compound & system & theory & remark & log10(reaction probability per collision from the gas) at 300 °C, site blocking by the layer ignored \\
\hline
decomposition of HCOOH* to CHOH* + O* over Mo(110) in the presence of coadsorbed cyclopentadienyl (Cp) at 2.3 nm⁻² & in-plane cell area 1.75 nm² & harmonic transition-state theory on RPBE//rev-vdW-DF2 & the barrier may be too high, as the path starts above the reactants' lowest state; any barrier to entering the layer is left out & -4.9 \\